When interstitial H in K4Ru2OCl10 (I4/mmm) (in the growth that favours it most) is calculated with r²SCAN+rVV10 with HSE06 band edges (remark: further charges may be stable), the formation energy with Fermi level at valence band top (charge +1) is -0.67 eV. We ran r²SCAN with HSE06 band edges on an Y dopant on a Ca site ($\mathrm{Y_{Ca}}$) in calcium-ferrite-type CaCo$_{2}$O$_{4}$ (at the chemical potential limit most favorable to the defect) (remark: further charges may be stable) and found that its formation energy with Fermi level at valence band top (charge +1) is -1.20 eV. When a Sb vacancy ($\mathrm{V_{Sb}}$) in Zn$_{2}$Si$_{2}$SbAs$_{3}$ (C2) (at the chemical potential limit most favorable to the defect) is calculated with r²SCAN with HSE06 band edges (remark: further charges may be stable), the formation energy with Fermi level at valence band top (charge +1) is 2.52 eV, the formation energy with Fermi level at valence band top (charge 0) is 2.32 eV and the formation energy with Fermi level at valence band top (charge -1) is 2.70 eV. When an interstitial Ti atom ($\mathrm{Ti_{i}}$) in α-antimony(III) telluride (at the chemical potential limit most favorable to the defect) is calculated with r²SCAN+rVV10 with HSE06 band edges (remark: further charges may be stable), the formation energy with Fermi level at valence band top (charge +4) is 1.68 eV, the formation energy with Fermi level at valence band top (charge +3) is 1.48 eV, the formation energy with Fermi level at valence band top (charge +2) is 1.60 eV and the formation energy with Fermi level at valence band top (charge +1) is 2.01 eV. When an In-on-Ca antisite defect ($\mathrm{In_{Ca}}$) in calcium indium sulfide (Cccm) (at the chemical potential limit most favorable to the defect) is calculated with r²SCAN with HSE06 band edges, the formation energy with Fermi level at valence band top (charge +1) is -0.34 eV, the formation energy with Fermi level at valence band top (charge 0) is 1.15 eV and the formation energy with Fermi level at valence band top (charge -1) is 2.83 eV. We ran r²SCAN+rVV10 with HSE06 band edges on Sb vacancy in ZnSiSb2 (I-42d) (in the growth that favours it most) and found that its formation energy with Fermi level at valence band top (charge -2) is 2.96 eV and its formation energy with Fermi level at valence band top (charge -3) is 3.89 eV. When a N self-interstitial ($\mathrm{N_{i}}$) in magnesium cyanamide (P6$_{3}$/mmc) (at the chemical potential limit most favorable to the defect) is calculated with r²SCAN with HSE06 band edges, the formation energy with Fermi level at valence band top (charge +1) is 4.82 eV, the formation energy with Fermi level at valence band top (charge 0) is 5.41 eV, the formation energy with Fermi level at valence band top (charge -1) is 7.87 eV, the formation energy with Fermi level at valence band top (charge -2) is 11.90 eV and the formation energy with Fermi level at valence band top (charge -3) is 16.07 eV. We ran r²SCAN with HSE06 band edges on a Li dopant on a Mg site ($\mathrm{Li_{Mg}}$) in low clinoenstatite magnesium metasilicate (4e site at (0.24, 0.01, 0.46), most favorable growth conditions for the defect) (remark: further charges may be stable) and found that its formation energy with Fermi level at valence band top (charge 0) is 1.17 eV and its formation energy with Fermi level at valence band top (charge -1) is 3.23 eV.